Calculated properties

Task: estimate the r²SCAN result for Sc2MgAu4Al (R-3m).
Answer: electric field gradient (EFG) Vzz at scandium nuclei 0.42 ×10²¹ V/m², EFG asymmetry parameter η at the Sc site 0.00, absolute value of the nuclear quadrupole coupling constant of scandium 2.22 MHz, highest NQR transition frequency for Sc 0.476 MHz, electric field gradient (EFG) Vzz at magnesium nuclei -0.40 ×10²¹ V/m² and EFG asymmetry parameter η at the Mg site 0.00

Task: estimate the r²SCAN result for monoclinic Mo4Ti2Ge3C3 (No. 15).
Answer: electric field gradient (EFG) Vzz at titanium nuclei 0.50 ×10²¹ V/m², EFG asymmetry parameter η at the Ti site 0.93, absolute value of the nuclear quadrupole coupling constant of titanium 3.01 MHz and highest NQR transition frequency for Ti 0.585 MHz

Task: estimate the r²SCAN result for monoclinic CeS2H2Br (No. 11).
Answer: avg. Bader vol. (Ce) 20.0 Å3, avg. Bader vol. (H) 7.5 Å3, avg. Bader vol. (S) 25.0 Å3 and avg. Bader vol. (Br) 34.9 Å3

Task: estimate the r²SCAN result for beta-Li3AsO4.
Answer: band-gap shift per unit pressure 51.4 meV/GPa, theoretical bandgap volume deformation potential αV -3.66 eV, theoretical aV (lowest direct gap) -3.91 eV and K 71.2 GPa

Task: estimate the r²SCAN result for monoclinic Pu3CrTl2O12 (No. 12).
Answer: shortest Pu–O distance 1.90 angstrom, shortest Cr–O distance 1.91 angstrom and shortest Tl–O distance 2.79 angstrom

Task: estimate the r²SCAN with spin–orbit coupling result for triclinic Al2MgCa2Si3O12 (No. 1).
Answer: hole-band spin splitting 6 meV and conduction band spin-splitting energy 0.00 meV

Task: estimate the r²SCAN result for monoclinic Au2Pd3Sb2 (No. 12).
Answer: N(EF) 0.23 per eV per atom

Task: estimate the HSE result for monoclinic AgYS2 (No. 10).
Answer: theoretical minimum direct band gap 2.99 eV and theoretical energy gap including spin-orbit interaction 2.98 eV

Q: What does r²SCAN give for rhombohedral Ga2ZnRuSc4 (No. 166)?
A: The gallium 4s occupation number per atom is 1.3, the Ga 4s-band center vs. EF (occupied states) is -6.82 eV, the gallium 4p occupation number per atom is 2.8 and the Ga 4p-band center vs. EF (occupied states) is -2.42 eV.

Q: What does r²SCAN+U+rVV10 shifted to the HSE06 gap give for K2TlMoCl8 (P2/m)?
A: The index of refraction at 21° to the a-axis for a wavelength of 589 nm is 1.75, the refractive index at 589 nm at 22° to the c axis is 1.95 and the refractive index for 589 nm light polarised parallel to the b-axis is 2.06.

Task: estimate the r²SCAN shifted to the HSE06 gap result for tetragonal ZrLa2N2Te2 (No. 139).
Answer: n(E ⊥ c) at 589 nm 3.68 and refractive index along the c axis at 589 nm 3.85

Q: What does r²SCAN give for triclinic Mn8Nb3Ta (No. 1)?
A: The resistivity–mean free path product along the worst axis is 30.0 ×10⁻¹⁶ Ω m² and the spin polarization of the current is -1 %.

Q: What does r²SCAN+rVV10 give for monoclinic K3SbCl7 (No. 8)?
A: The net magnetization is 0.0 μB/atom.

Task: estimate the r²SCAN+rVV10 result for orthorhombic HfCuRbTeS2 (No. 63).
Answer: shortest Cu–S distance 2.27 angstrom, shortest Cu–Te distance 2.58 angstrom, shortest Hf–S distance 2.58 angstrom and shortest Rb–S distance 3.31 angstrom

Task: estimate the r²SCAN result for orthorhombic In5Y2Ge (No. 47).
Answer: bare conduction-electron plasma energy Ep 5.60 eV, lowest unscreened intraband plasma energy over electric-field directions 5.31 eV, lowest bulk plasmon energy 12.65 eV, plasmonic quality factor −ε1/ε2 at 633 nm 0.54, αs (opaque sample) 27 % and T_lum (film thickness 10 nm) 16 %

Q: What does r²SCAN+U+rVV10 give for hexagonal NH4MnBr3 (No. 173)?
A: The maximum sphere-projected spin moment is 4.54 Bohr magnetons and the energy by which the best altermagnetic configuration is favored over the best non-altermagnetic one is -0.3 meV per magnetic atom.